DFT results

When rock salt BaSe (Fm-3m, #225) (at 1.5 GPa) is calculated with HSE06@PBE, the theoretical E_g (direct) is 2.990 eV. In the lab, BaSe (NaCl type, Fm-3m) at ambient pressure shows a smallest direct gap of 3.66 eV (single crystal, 2 K, direct gap at X point).
When Mg2ZnSTe2 (P3m1, #156) is calculated with PBE, the lattice parameter a is 4.335 Å, the c-axis length is 10.77 Å, the mass per unit volume is 3.801 g/cm^3 and the mean nearest-neighbour distance is 2.603 Å.